Computed values

Sc3InGa2N6 (space group Cm), point defect Pb_In, 1 in every 4 substituted by PBEsol (remark: doubtful) -> total spin moment per cell 0.294 Bohr magnetons, largest on-site spin moment 0.040 Bohr magnetons
GaP (space group R-3m), neutral point defect Ga_P, +0.75% biaxial strain in the (0001) plane, 28-atom supercell by r2SCAN (remark: doubtful: the moment doesn't fit the electron count, so bands are partly filled on this k-mesh) -> total spin moment per cell 1.103 Bohr magnetons, largest on-site spin moment 0.122 Bohr magnetons
ordered Sc0.5Al0.5N (space group P3m1), neutral point defect V_Al, 36 atoms/cell by PBEsol -> total spin moment per cell 3.001 Bohr magnetons, largest on-site spin moment 0.437 Bohr magnetons
stannite Cu2CdSnS4 (space group I-42m), neutral Cd vacancy, 32-atom cell by r2SCAN (remark: doubtful: the moment doesn't fit the electron count, so bands are partly filled on this k-mesh) -> total spin moment per cell 0.888 Bohr magnetons, largest on-site spin moment 0.056 Bohr magnetons
Na14Mn2O9 (space group P-3), point defect H_O (site 3 of 3), 1 in every 9 substituted by r2SCAN (remark: doubtful: the moment doesn't fit the electron count, so bands are partly filled on this k-mesh) -> total spin moment per cell 10.13 Bohr magnetons, largest on-site spin moment 4.347 Bohr magnetons
GeSi2O6 (space group C2), point defect N_O (site 2 of 3), dopant: N, 16.7% by LDA -> total spin moment per cell 1 Bohr magnetons, largest on-site spin moment 0.295 Bohr magnetons
MgAl2H8, neutral Al vacancy in a sheet, 44-atom cell by PBEsol -> total spin moment per cell 3 Bohr magnetons, largest on-site spin moment 0.721 Bohr magnetons
MgZnO2 (space group Pmmn), Na substituting for Mg (site 2 of 2), 12.5% Na by r2SCAN -> total spin moment per cell 1.001 Bohr magnetons, largest on-site spin moment 0.082 Bohr magnetons